RPBE gives the (0001) surface of MgZn2-type Mo2Ni3Si a nitrogen adsorption energy calculated with the RPBE functional of -0.60 eV, an oxygen adsorption energy calculated with the RPBE functional of -0.74 eV and a RPBE adsorption energy difference E_ads(N) − E_ads(O) of 0.13 eV.
RPBE gives the (001) surface of praseodymium ruthenium phosphide PrRu2P2 [I4/mmm] a nitrogen adsorption energy calculated with the RPBE functional of -0.39 eV.
RPBE gives the (20-21) surface of lanthanum rhodium aluminum germanide LaRh6AlGe3 [P-6m2] a nitrogen adsorption energy calculated with the RPBE functional of -0.46 eV, an oxygen adsorption energy calculated with the RPBE functional of -0.31 eV and a RPBE adsorption energy difference E_ads(N) − E_ads(O) of -0.14 eV.
RPBE predicts that the (103) surface of thorium nickel silicide ThNi2Si2 [I4/mmm] has a nitrogen adsorption energy calculated with the RPBE functional of -1.33 eV.